Calculated properties

r2SCAN meta-GGA predicts that an O atom (bonded to 2 In and 2 Ga; 2.82 Å from the defect) at interstitial H (charge -1; as a hydroxyl; nearest metals Ga at 2.3 Å, In at 2.5 Å, In at 2.7 Å, In at 2.9 Å and Zn at 3.2 Å) in a-InGaZnO (In:Ga:Zn = 2:2:1) (remark: such values missed their lab check; a learned potential made the glass; metals trap two of the electrons, and in HSE06 such forms are almost never as stable as charge +1) has a ¹⁷O C_Q of -2.38 MHz and an asymmetry parameter η of the electric field gradient tensor of 0.83.

rev-vdW-DF2//r2SCAN+rVV10 predicts that H2S adsorbed on bare InP(110) (coverage 0.68 per nm², intact) (remark: the same calculation in r2SCAN+rVV10 missed its lab check) has an E_ads (negative for stable adsorption) of -0.79 eV.

PBE0-D3(BJ)/SMD//B3LYP-D4 with 12 explicit outer waters predicts that the binding of F⁻ to [SbF4(H2O)]⁻ in water to give [SbF5]²⁻ and H2O (remark: the same calculation in ωB97M-V/SMD missed its lab check; the method's mean absolute error on like measurements is 2.2 log units) has a log K for binding at 25 °C of -3.8.

RPBE-D3//r2SCAN+rVV10 gives Mo(NtBu)2(NMe2)2 adsorbed on amorphous Al2O3 with 7.2 OH per nm² (coverage 0.45 per nm², intact) (remark: not checked against measurements; one small patch, and a learned potential made the glass; the surface is metastable, as it has a lower form; at best metastable, as a reacted form is lower in r2SCAN+rVV10; a bond of the surface opens) an E_ads (negative for stable adsorption) of -1.78 eV.

rev-vdW-DF2 on r2SCAN+rVV10 geometries predicts that Fe single atom + V_S(top) in free-standing GaS monolayer (remark: the same calculation in r2SCAN+rVV10 missed its lab check) has an adsorption energy at the most stable site, relative to the isolated atom (positive = bound) of 4.45 eV, an energy at the penetration transition state, referenced to the free atom of -1.64 eV, an energy at the global minimum site vs. adatom on the pristine sheet of -3.66 eV and an energy of the penetration transition state referenced to the adatom on the pristine sheet of -0.85 eV.

rev-vdW-DF2 gives gaseous GaC6H13O3 in the saturated vapor over solid Ga2(C4H7O3)2(Me)4 (C4H7O3 has SMILES COC(=O)C(C)[O-]) (molecular crystal, SG P21/c, 2 f.u./primitive cell) (remark: this method missed its lab check on differences between like compounds; melting and decomposition are ignored; this method overstates metal-organics' vapor pressures, on average over tenfold; this functional's sublimation energies depend on the pseudopotentials) an equilibrium mole fraction at the temperature corresponding to a vapor pressure of 1 mmHg of 0.25.

PBE0-D3(BJ)//ωB97X-D3(BJ) predicts that the gas-phase dissociative electron attachment e⁻ + NsBu2 → CH3CHNCH(CH3)CH2CH3 + C2H5⁻ (parent molecule: di-sec-butylaminyl radical) (remark: not checked against measurements) has a thermochemical threshold at 0 K of 1.22 eV.

HSE06 on r2SCAN geometries predicts that Fe_Si at the 90° Shockley partial in Si (silicon) (space group Fd-3m) (Burgers vector 1/6⟨112⟩, line along ⟨110⟩, glide plane (111), core structure: glide set, with the double-period reconstruction, one defect per 15.4 Å of line) (remark: not checked against measurements) has a thermodynamically stable defect charge state at the core, midgap Fermi level of -1 e, a most stable charge state in the bulk with the Fermi level at mid-gap of -1 e, a (+1/0) transition level above the bulk valence band maximum for the defect at the dislocation core of 0.18 eV, a (0/-1) transition level above the bulk valence band maximum for the defect at the dislocation core of 0.41 eV, a bulk defect level (+1/0) above E_v of 0.11 eV and a bulk defect level (0/-1) above E_v of 0.40 eV.

harmonic transition-state theory on r2SCAN+rVV10//rev-vdW-DF2 gives the reaction ScCl3* + Al* → ScCl2* + AlCl* on Al/Sc-terminated Al3Sc(111) precovered with 16.4 Al per nm² (cell cross-section 1.16 nm^2) (remark: the same calculation in rev-vdW-DF2 missed its lab check on clean surfaces' barriers; the surface itself rearranges; the layer rearranges into a lower form than its reference; an adsorbed state may be short-lived; may be too fast, as any rise to the separated fragments isn't counted) a log10 of the forward reaction rate per site in s⁻¹ at unit coverages and 200 °C of 4.4, a log10 of the forward reaction rate per site in s⁻¹ at unit coverages and 300 °C of 5.9 and a log10 of the forward reaction rate per site in s⁻¹ at unit coverages and 400 °C of 7.0.

DD-RSH-CAM predicts that Co substituting for Ba in tetragonal barium titanate (space group P4mm) (remark: the perfect host is probably unstable at 0 K; this method missed its lab check on levels) has a zero-phonon line (ZPL) for electron capture at q = +1 of 2.87 eV, a d_FC (electron capture, initial charge state +1) of 1.22 eV, an average phonon energy ⟨ħω⟩ for electron trapping at a defect of charge +1 of 71 meV, a S (Huang–Rhys, lower bound) for e⁻ capture at q = +1 of 17.2, a classical CC-diagram barrier to nonradiative electron trapping by a defect of charge +1 of 0.55 eV and a free-to-bound emission peak (radiative electron capture, initial q = +1) of 1.64 eV.

optB86b-vdW predicts that a stack of MoS2, WS2 and WS2 (bottom to top) in AbA BaB AcA stacking (sites lettered from the bottom, anions in capitals, strained to a common lattice) (remark: not checked against measurements) has a cell parameter a of 3.166 angstrom, an interlayer binding energy per interface of 25.11 meV/Å², an electrostatic potential of the top vacuum region relative to the bottom one of -22.7 mV and a vertical electric polarisation P_2D (upwards taken as positive) of -0.201 pC/m.

rev-vdW-DF2 gives the reaction Ti(N(CH3)2)2* → Ti(N(CH3)2)* + N(CH3)2* on Al-terminated γ-TiAl(110) (remark: this method puts whole depositions too far uphill) a Δ_rE for separately adsorbed species of 0.72 eV.

transition-state theory on rev-vdW-DF2//r2SCAN+rVV10 predicts that the reaction Mo(NtBu)2(NMe2)2 → Mo(NtBu)2(NMe2)* + NMe2* (Mo(NtBu)2(NMe2)2 = bis(tert-butylimido)bis(dimethylamido)molybdenum) at a full inhibitor layer of 3-hexyne (bound by hexyne → C6H9* + ½ H2; 3.3 per nm²) on Mo (110), bare (1.54 nm² periodic slab, gas held at 10 Pa) (remark: not checked against measurements; from a constrained structure, not a true saddle; its electronic state is in doubt; with estimated vibrations) has an Arrhenius parameter E_a for the rate constant from the adsorbed state at 250 °C of 3.83 eV and a base-10 logarithm of the unimolecular rate constant from the adsorbed state in s⁻¹ at 250 °C of -28.5.

HSE06 ΔSCF predicts that an O atom (bonded to 2 Si at 1.62 Å with an angle of 148°; 2.5 Å from the defect's centre; 1.0 Å into the amorphous SiO2 from the interface) at interstitial H (charge +1; 0.7 Å into the Si from the interface) in a stack of SiO2 on Si(111) (remark: atoms' shifts narrowly missed their lab check; one small model of the interface) has an O 1s chemical shift from the average binding energy in the bulk-like region of the amorphous SiO2 in the absence of the defect of -0.08 eV.

LC-ωPBE-D3(BJ)/SMD//B3LYP-D4 with no outer waters and a literature proton hydration energy predicts that the dissociation C3H7NO2 ⇌ C3H6NO2⁻ + H⁺ in water (ligand, in any protonation state: L-alaninate) (remark: the same calculation in ωB97M-V/SMD missed its lab check; the method's mean absolute error on like measurements is 3.8 log units) has an acidity constant pK_a at 25 °C of 12.8.

transition-state theory on optB88-vdW//r2SCAN+rVV10 predicts that the reaction Et2S2 → C2H5S* + C2H5S* (Et2S2 = diethyl disulfide) on bare W(110) (1.13 nm² cell, gas at 10 Pa) (remark: r2SCAN+rVV10 missed its lab check on sticking probabilities; a lower, reacted state exists; an upper limit; no saddle was found) has a log10 of the reaction probability at 250 °C of 0.0.